DFT results

| formula | case | theory | remark | result |
|---|---|---|---|---|
| Si(001)-(2×1) with all other surface sites capped by H | reaction Ge2H6(g) → GeH3* + GeH3* (dissociative adsorption) at the two atoms of one dimer (bare Ge and bare Ge), 2.36 nm² surface cell | HSE06-D3(BJ)//r2SCAN+rVV10 | not checked against measurements | reactant adsorption energy (negative if bound) -0.66 eV; reaction energy relative to the separated reactants -2.45 eV |
| bare Si0.75Ge0.25(001)-2×1 surface, epitaxially strained to silicon (−1.0%) | reaction Si2H6(g) → Si2H5* + H* (dissociative adsorption; Si2H5 goes to the Ge atom and H to the Si atom) at the two atoms of one dimer (bare Si and bare Ge), 2.36 nm² surface cell | RPBE//r2SCAN+rVV10 | not checked against measurements; one random arrangement of the alloy | reactant adsorption energy (negative if bound) 0.15 eV; reaction energy relative to the separated reactants -1.13 eV |
| Si(111), with one F on each top Si atom | etch step (*Si)3SiF + CF2(g) → (*Si)2SiF-CF2-*Si (CF2 inserting into the Si-Si back bond), 1.15 nm² cell | RPBE//r2SCAN+rVV10 | not checked against measurements | reactant adsorption energy before reaction (negative means binding) 0.33 eV; reaction energy from the separated reactants to the product -0.10 eV |
| hydroxylated α-cristobalite SiO2(101) surface with a single-silanol density of 4.9 OH/nm² | etch step (*O)3Si(OH) + HF(g) → (*O)2SiF(OH) + *OH (HF breaking the Si-O back bond), 1.63 nm² surface cell | ωB97M-V//r2SCAN+rVV10 with a CCSD(T) cluster correction | not checked against measurements | reactant adsorption energy before reaction (negative means binding) -0.62 eV; reaction energy from the separated reactants to the product 0.19 eV |